First-principles data

1. HfWRuC (space group P-6m2), neutral H interstitial, 32-atom cell: PBEsol+DMFT largest local d moment surviving at long times in the paramagnet 0.094 μ_B, highest instantaneous on-site magnetic moment of the d electrons 1.577 μ_B
2. MnKTe2(1 0 0) surface (space group I-4m2, tetragonal), 4.3 Å film: PBEsol+DMFT largest local d moment surviving at long times in the paramagnet 3.958 μ_B, highest instantaneous on-site magnetic moment of the d electrons 4.057 μ_B
3. Ni4Re (space group I4/m, tetragonal): PBEsol+DMFT largest local d moment surviving at long times in the paramagnet 0.066 μ_B, highest instantaneous on-site magnetic moment of the d electrons 1.049 μ_B, quasiparticle mass enhancement 1/Z 1.371
4. L12 GaFe3 (space group Pm-3m, cubic), substitutional Li impurity at the Fe site, 1 in 24: PBEsol+DMFT largest local d moment surviving at long times in the paramagnet 1.706 μ_B, highest instantaneous on-site magnetic moment of the d electrons 2.280 μ_B
5. Rh6Mg5P (space group C2/m, monoclinic), substitutional Ni impurity at the Rh site (13-fold site), 1 in 12: PBEsol+DMFT largest local d moment surviving at long times in the paramagnet 0.105 μ_B, highest instantaneous on-site magnetic moment of the d electrons 1.075 μ_B
6. Ta4NbC4 (space group I4/m), (001) surface, 4.4 Å film: PBEsol+DMFT largest local d moment surviving at long times in the paramagnet 0.133 μ_B, highest instantaneous on-site magnetic moment of the d electrons 1.695 μ_B, quasiparticle mass enhancement 1/Z 1.028
7. FeZr3 (space group P4/mmm, tetragonal), substitutional Co impurity at the Fe site, 1 in 8: PBEsol+DMFT largest local d moment surviving at long times in the paramagnet 0.631 μ_B, highest instantaneous on-site magnetic moment of the d electrons 1.782 μ_B
8. vanadium(IV) selenide (VSe2) (space group P6_3/mmc, hexagonal), neutral vanadium vacancy (site 1 of 2), 36-atom cell: PBEsol+DMFT largest local d moment surviving at long times in the paramagnet 0.636 μ_B, highest instantaneous on-site magnetic moment of the d electrons 1.929 μ_B
9. Cs2CoS2F (space group P-3m1): PBEsol+DMFT largest local d moment surviving at long times in the paramagnet 0.037 μ_B, highest instantaneous on-site magnetic moment of the d electrons 1.316 μ_B
10. β-molybdenum diboride (space group R-3m, rhombohedral): PBEsol+DMFT largest local d moment surviving at long times in the paramagnet 0.060 μ_B, highest instantaneous on-site magnetic moment of the d electrons 1.720 μ_B
11. Ni5CoFe2 (space group Cmmm, orthorhombic): PBEsol+DMFT largest local d moment surviving at long times in the paramagnet 2.473 μ_B, highest instantaneous on-site magnetic moment of the d electrons 2.718 μ_B
12. beta-indium(II) selenide, substitutional Mo impurity at the In site, 1 in 16: PBEsol+DMFT largest local d moment surviving at long times in the paramagnet 2.565 μ_B, highest instantaneous on-site magnetic moment of the d electrons 2.937 μ_B
13. ZnCo2RhSc4 (space group R-3m, rhombohedral), substitutional Pt impurity at the Rh site, 1 in 4: PBEsol+DMFT largest local d moment surviving at long times in the paramagnet 0.344 μ_B, highest instantaneous on-site magnetic moment of the d electrons 1.472 μ_B
14. CrB2 (space group R-3m): PBEsol+DMFT largest local d moment surviving at long times in the paramagnet 0.150 μ_B, highest instantaneous on-site magnetic moment of the d electrons 1.855 μ_B, quasiparticle mass enhancement 1/Z 1.211
15. CoCr8 (space group I4/mmm, tetragonal): PBEsol+DMFT largest local d moment surviving at long times in the paramagnet 0.862 μ_B, highest instantaneous on-site magnetic moment of the d electrons 1.990 μ_B, quasiparticle mass enhancement 1/Z 1.713
16. Cr3W (space group Fm-3m, cubic), neutral Cr vacancy (next to 8 Cr), 32-atom cell: PBEsol+DMFT largest local d moment surviving at long times in the paramagnet 0.186 μ_B, highest instantaneous on-site magnetic moment of the d electrons 2.011 μ_B